Computed values

He–As pair (neutral atoms, isolated), lowest electronic state found, relative to the separated-atom limit / scalar-relativistic ωB97M-V (remark: not checked against measurements) / potential energy of interaction with the atoms 0.7 Å apart: 56.83 eV / potential energy of interaction with the atoms 0.8 Å apart: 34.39 eV / potential energy of interaction with the atoms 0.9 Å apart: 21.19 eV / potential energy of interaction with the atoms 1 Å apart: 13.39 eV / potential energy of interaction with the atoms 1.1 Å apart: 8.759 eV / potential energy of interaction with the atoms 1.2 Å apart: 5.983 eV
m-HfO2, Co_Hf, q = 0, S = 5/2, approximately C1 symmetry / PBEsol on HSE06 geometries (remark: a lower, rearranged state exists) / net unpaired spin on all cobalt atoms combined: 3.04 electrons / net unpaired spin on all hafnium atoms combined: 0.03 electrons / net unpaired spin on all oxygen atoms combined: 1.93 electrons
HfBr⁺ + O + 2e⁻ channel in electron ionization of gaseous HfOBr / CCSD(T)//ωB97X-D3(BJ) (remark: not checked against measurements) / thermodynamic threshold energy at 0 K: 14.52 eV
hydroxylated monoclinic ZrO2 (-111) surface with a bridging OH density of 4.5 nm⁻², tetrakis(dimethylamido)hafnium adsorbed, simulation cell cross-section 1.33 nm² / transition-state theory on HSE06-D3(BJ)//r²SCAN+rVV10 (remark: not checked against measurements; includes a rearrangement of the surface) / Arrhenius activation energy E_a,des for desorption of the intact molecule, T = 250 °C: 3.03 eV / log10 k_des (k_des in s⁻¹) for desorption of the intact molecule at 150 °C: -10.9 / log10 k_des (k_des in s⁻¹) for desorption of the intact molecule at 250 °C: -3.9 / log10 k_des (k_des in s⁻¹) for desorption of the intact molecule at 350 °C: 0.7 / log10 k_des (k_des in s⁻¹) for desorption of the intact molecule at 450 °C: 4.1
MgO (Fm-3m), N on O's site, charge 0, spin 1/2, about D3d symmetry, nucleus: Mg with 5 O at 2.07 to 2.12 Å and 1 N at 2.14 Å, 2.14 Å from the atom with the most spin, mean of 6 alike / r²SCAN on HSE06 geometries (remark: the isotropic part lacks core polarization) / isotropic part of the ²⁵Mg hyperfine tensor: 0.15 MHz / magnesium-25 anisotropic HFCC b defined by A∥ = a_iso + 2b: -0.84 MHz
F on O's site in amorphous In-Ga-Zn oxide (In:Ga:Zn = 5:1:6) / DFT-HSE06 (remark: a learned potential made the glass; not checked against measurements; the sites that gave a value needn't be typical) / standard deviation over sites of the reaction energy for filling the O vacancy from ½F2 (charge +2 when empty, +1 when filled, Fermi level at the CBM): 0.41 eV
HfFCl⁺ + F + 2e⁻ channel in electron ionization of gaseous HfF2Cl / CCSD(T)//ωB97X-D3(BJ) (remark: not checked against measurements) / thermodynamic threshold energy at 0 K: 14.39 eV
Nb, after r2SCAN structural relaxation / LAK + Boltzmann transport with a constant mean free path (remark: the same calculation in r2SCAN missed its lab check) / apparent carrier concentration from the magnitude of the mean Hall coefficient at 295 K: 6.61 ×10²² cm⁻³ / ratio of Hall mobility to mean free path (in nm) at 295 K: 2.35 cm2/V·s